Calculated properties

Cu_Ru at the Σ5 (310)[001] STGB of CsCl-type RuAl, on a Ru site at a distance of 0.6 Å from the grain boundary plane, 1 solute atom per 0.84 nm² of boundary by r2SCAN (remark: not checked against measurements) => segregation energy from substitutional solution in the RuAl bulk (negative when the solute is bound) 0.63 eV
Cu substituting for Al at the coincidence interface of RuAl(110) with Ti-terminated TiN(111), one impurity atom per 1.64 nm², near-coincidence match of 13:21 surface cells, in-plane rotation 11.3°, misfit accommodated by straining TiN 1.7% and -1.2% by PBEsol (remark: not checked against measurements; an idealized interface, with no sites tried inside the TiN) => energy of the solute at its most stable segregation site minus that on a substitutional site in bulk RuAl -0.42 eV
S substituting for Ru at the RuAl(110)/Si-terminated 3C-SiC(111) coincidence interface, on the highest-compression Ru site, 1 solute per 1.64 nm², 13:20 surface-cell ratio, 16.1° in-plane rotation, SiC under 0.8% and -1.3% strain by r2SCAN (remark: not checked against measurements; an idealized interface, with no sites tried inside the SiC; the host has moments that may be an artifact) => segregation energy from substitutional solution in the RuAl bulk (negative when the solute is bound) -0.05 eV
Co substituting for Ru at the metastable form of the coincidence interface of RuAl(110) with O-terminated α-quartz SiO2(0001), substituting for Ru 0.5 Å from the interface plane, one solute atom per 1.26 nm², matched at 10:6 surface cells, rotated by 0°, SiO2 strained by 1.1% and -1% by r2SCAN (remark: not checked against measurements; an idealized interface, with no sites tried inside the SiO2; the partner has distorted; the clean interface may be only metastable; the host has moments that may be an artifact; the interface was relaxed in a higher electronic state) => segregation energy from substitutional solution in the RuAl bulk (negative when the solute is bound) -0.91 eV